According to LDA, NaHS (space group I4/m) (+2.4% biaxial strain in the (001) plane, other dimensions held) has an E(ε) − E(0) of 3.801 meV atom⁻¹ and an average in-plane stress (σ_xx + σ_yy)/2 (tensile > 0) of 1.438 GPa.
According to r²SCAN+D3(BJ), Si2TeS3 (space group Cm) has a volume per atom of 27.8 Å³/atom.
At the PBEsol+SOC level, NdNiSi3 (space group I4mm) shows a density of states N(E) averaged over approximately E_F ± 0.2 eV of 1.232 states/eV per atom, a maximum local spin moment of 2.958 Bohr magnetons and a highest atom-resolved orbital moment m_L in absolute value of 2.134 Bohr magnetons.
According to r²SCAN+D3(BJ), HfSn2S4Se2 (space group Cm) (+1.2% biaxial strain in the (001) plane) has a wavenumber of the lowest-lying optical phonon at the Brillouin zone centre (negative if imaginary) of 44.56 cm-1.
According to LAK, Ga3Al3P2Sb4 (space group P3m1) has a calculated energy gap of 0.00 eV.
According to PBEsol, NaLiH2Se2 (space group P1) has an ε(0) of 5.4.
According to PBEsol, Na2Tl2Se5S (space group Cm) has a bulk elastic modulus of 18 GPa.
According to LDA, K2OsO2BrCl3 (space group Fmm2) has a formation energy of -1.46 eV/atom.